Calculated properties

When Fe3Rh4Sn in P4/mmm is calculated with r2SCAN, the μ_Rh is 0.21 μB.

We ran r2SCAN on WFeRhPt in I-4m2, #119 and found that its μ_W is -0.37 μB, its μ_Fe is 2.95 μB, its μ_Rh is 0.15 μB and its μ_Pt is 0.06 μB.

We ran r2SCAN on MnNiRuGe in F-43m, #216 and found that its μ_Mn is 3.65 μB, its μ_Ni is 0.80 μB and its μ_Ru is 0.47 μB.

When VNi5Rh6 in Immm, #71 is calculated with r2SCAN, the μ_V is -0.77 μB.

We ran r2SCAN on Na2YPuS4 in P2/m, #10 and found that its μ_Pu is 4.71 μB.

When LaVFe11 in Imm2, #44 is calculated with r2SCAN, the μ_La is -0.36 μB and the μ_V is -1.97 μB.

We ran r2SCAN on FeNiRuAl in F-43m and found that its μ_Fe is 3.22 μB, its μ_Ni is 0.71 μB and its μ_Ru is 0.78 μB.

When C9H20ClO3PV in P-1, #2 is calculated with r²SCAN+rVV10, the μ_V is 0.68 μB.

When Rb2AgGdCl6 in Fm-3m is calculated with r²SCAN+rVV10, the μ_Gd is 6.93 μB.

When Zn2PaBr8 in C2/m, #12 is calculated with r²SCAN+rVV10, the μ_Pa is 0.95 μB.

We ran r2SCAN on Li4U3NpS8 in R-3m, #166 and found that its μ_U is 2.47 μB and its μ_Np is 3.63 μB.

When CaAmO(BO3) in Pnma, #62 is calculated with r2SCAN, the μ_Am is 5.35 μB.